First-principles data

We ran PBEsol on r2SCAN geometries on Ga in solid solution in NbSi2 (P6222) (rich limits set by the pure elements or spontaneous vacancies, ignoring other compounds) (remark: the same calculation in r2SCAN missed its lab check) and found that its activation energy for Si-vacancy-mediated diffusion at equilibrium under Nb-rich conditions, referenced to the most stable site is 2.51 eV and its Si-rich equilibrium activation enthalpy of diffusion via V_Si, with its most stable site as the zero of energy is 3.49 eV. We ran optB86b-vdW on r2SCAN geometries on dissolved In in RuSi (Pm-3m) (rich limits set by the pure elements or spontaneous vacancies, ignoring other compounds) (remark: the same calculation in r2SCAN missed its lab check) and found that its activation energy for Si-vacancy-mediated diffusion at equilibrium under Ru-rich conditions, referenced to the most stable site is 1.98 eV and its Si-rich equilibrium activation enthalpy of diffusion via V_Si, with its most stable site as the zero of energy is 2.58 eV. We ran r²SCAN on Au in solid solution in TiSi2 (Cmcm) (rich limits set by the pure elements or spontaneous vacancies, ignoring other compounds) (remark: this method missed its lab check) and found that its activation energy for Si-vacancy-mediated diffusion at equilibrium under Ti-rich conditions, referenced to the most stable site is 1.26 eV and its Si-rich equilibrium activation enthalpy of diffusion via V_Si, with its most stable site as the zero of energy is 1.97 eV. We ran PBEsol on r2SCAN geometries on Zn in solid solution in RhSi (Pnma) (rich limits set by the pure elements or spontaneous vacancies, ignoring other compounds) (remark: the same calculation in r2SCAN missed its lab check) and found that its activation energy for Si-vacancy-mediated diffusion at equilibrium under Rh-rich conditions, referenced to the most stable site is 2.18 eV and its Si-rich equilibrium activation enthalpy of diffusion via V_Si, with its most stable site as the zero of energy is 5.17 eV. When Ca in solid solution in NiSi (Pnma) (rich limits set by the pure elements or spontaneous vacancies, ignoring other compounds) is calculated with PBEsol on r2SCAN geometries (remark: the same calculation in r2SCAN missed its lab check; this route is in doubt), the activation energy for Si-vacancy-mediated diffusion at equilibrium under Ni-rich conditions, referenced to the most stable site is 1.64 eV and the Si-rich equilibrium activation enthalpy of diffusion via V_Si, with its most stable site as the zero of energy is 2.82 eV.